Computed values

alpha-quartz SiO2 (P3221), Sn on Si's site next to a vacancy of O, charge +1, spin 1/2, about C1 symmetry, nucleus: O with 1 Si at 1.60 Å and 1 Sn at 1.93 Å, 1.93 Å from the atom with the most spin by HSE (remark: this charge is never the stable one) -> smallest-magnitude principal value of the ¹⁷O hyperfine tensor -51.9 MHz, ¹⁷O A-tensor eigenvalue of intermediate magnitude -52.5 MHz, ¹⁷O principal hyperfine coupling constant (largest in magnitude) -86.9 MHz, core-polarization contribution to the ¹⁷O isotropic hyperfine coupling constant 8.13 MHz
monoclinic hafnium(IV) oxide (P2$_{1}$/c, no. 14), boron atom occupying a hafnium lattice site, charge +1, spin 1, about C1 symmetry, nucleus: O with 3 Hf at 2.21 to 2.28 Å and 2 O at 2.51 to 2.53 Å, with the most spin by HSE (remark: a lower, rearranged state exists) -> smallest-magnitude principal value of the ¹⁷O hyperfine tensor 37.6 MHz, ¹⁷O A-tensor eigenvalue of intermediate magnitude 38.2 MHz, ¹⁷O principal hyperfine coupling constant (largest in magnitude) -150 MHz, core-polarization contribution to the ¹⁷O isotropic hyperfine coupling constant 53.3 MHz